First-principles data

1. ordered In1.5Al0.5O3 (R-3): r2SCAN r2SCAN gap without the coupling 2.37 eV
2. Al1 Cu1 Mg2 Se4 (I-42m): r2SCAN r2SCAN gap without the coupling 1.94 eV
3. Ba1 O3 Sr2 (Immm): r2SCAN r2SCAN gap without the coupling 2.94 eV
4. strontium metasilicate (SrSiO3) (P212121): r2SCAN r2SCAN gap without the coupling 5.44 eV
5. Ag1 F6 Sr1 Y1 (P-31c): r2SCAN r2SCAN gap without the coupling 3.65 eV
6. B5 Lu3 O12 (Pmna): r2SCAN r2SCAN gap without the coupling 5.89 eV
7. AlSe (C2/m): r2SCAN r2SCAN gap without the coupling 1.57 eV
8. aluminium tetraoxycarbide (Al4CO4) (Cmc21): r2SCAN r2SCAN gap without the coupling 4.34 eV
9. ordered Hf0.5Ti0.5O2 (I41md): r2SCAN r2SCAN gap without the coupling 2.78 eV [experiment: Hf0.5Ti0.5O2 (orthorhombic, Pbcn): optical gap = 3.42 eV (film, annealed, indirect allowed transition, XPS Hf:Ti 0.38:0.62, optical absorption)]
10. Fr2KLaBr6 (Fm-3m): r2SCAN r2SCAN gap without the coupling 4.74 eV
11. dithallium dicadmium sulfate (Tl2Cd2(SO4)3) (P212121): r2SCAN r2SCAN gap without the coupling 5.04 eV
12. Br5 Cd1 Cs1 Sr1 (C2/c): r2SCAN r2SCAN gap without the coupling 4.02 eV